r2SCAN predicts that Sc2MgAu4Al (R-3m) has a mean Bader charge (Sc) of 1.66 e, a mean Bader charge (Mg) of 1.60 e, a mean Bader charge (Au) of -1.57 e and a mean Bader charge (Al) of 1.38 e.
r2SCAN gives HfCoGe (P-62m) a calculated band gap of 0.00 eV.